Task: estimate the LDA result for CuIn2 (I4/mmm, no. 139) (remark: doubtful: it includes the strain energy of another functional's geometry).
Answer: formation energy from the elements 0.10 eV per atom

Q: What does PBEsol give for Li2PbGeSe4 (I-4, no. 82)?
A: The formation energy from the elements is -0.62 eV per atom.

Q: What does PBE give for Sr2WO5 (C2/m) (remark: doubtful: it includes the strain energy of another functional's geometry)?
A: The formation energy from the elements is -2.67 eV per atom.

Task: estimate the AM05 result for ZnIn2Te4 (I-4).
Answer: formation energy from the elements -0.32 eV per atom

Q: What does MACE-MPA-0 (machine-learned potential) give for PdCo3 (R-3m)?
A: The formation energy from the elements is 0.09 eV per atom.

Task: estimate the PBE result for TiSi2O6 (C222, no. 21).
Answer: formation energy from the elements -2.76 eV per atom

Q: What does PBEsol give for Ba3HfTi2O9 (P4/mmm, no. 123)?
A: The formation energy from the elements is -3.28 eV per atom.

Task: estimate the PBEsol result for FeTi2O3Se (Cm, no. 8).
Answer: formation energy from the elements -2.00 eV per atom

Task: estimate the r2SCAN result for Fe7IrMnNi5 (P4mm, no. 99) (remark: doubtful: it includes the strain energy of another functional's geometry).
Answer: formation energy from the elements 0.01 eV per atom

Q: What does PBEsol give for zirconium carbide (P63mc, no. 186)?
A: The formation energy from the elements is -0.27 eV per atom.
When ZrC (fcc metal sublattice, Fm-3m) is measured, the formation enthalpy is -197 kJ/mol (298 K).

Task: estimate the PBEsol result for Fe3CoPt3 (Cm, no. 8).
Answer: formation energy from the elements -0.10 eV per atom

Q: What does r2SCAN give for PbSiGe2 (Pm, no. 6) (ordered, space group P1, 67% unlike pairs)?
A: The formation energy from the elements is 0.20 eV per atom.

Q: What does optB88-vdW give for Al3P3N8 (R-3m, no. 166) (remark: doubtful: it includes the strain energy of another functional's geometry)?
A: The formation energy from the elements is -0.97 eV per atom.

Q: What does RPBE give for MgZn2O3 (Imm2, no. 44) (remark: doubtful: it includes the strain energy of another functional's geometry)?
A: The formation energy from the elements is -1.63 eV per atom.

Q: What does PBE+D2 give for kappa-Fe3AlC (Pm-3m) (remark: doubtful: it includes the strain energy of another functional's geometry)?
A: The formation energy from the elements is -0.20 eV per atom.

Q: What does PBEsol give for TaMo5N6 (C2/m, no. 12) (remark: doubtful: it includes the strain energy of another functional's geometry)?
A: The formation energy from the elements is -0.73 eV per atom.